{"compound": "ScZnSi", "space_group": "I-4m2, No. 119", "system": "non-spin-polarized", "method": "r²SCAN", "volume per atom [Å³ per atom]": 17}